First-principles data

cubic TiV [Pm-3m]
functional: PBEsol
density: 5.48 g/cm³
energy above competing phases: 115 meV/atom
states at Fermi level: 1.63 per eV per atom

monoclinic BaInNb2N5 [P2_1]
functional: r2SCAN
volume: 17.6 Å³/atom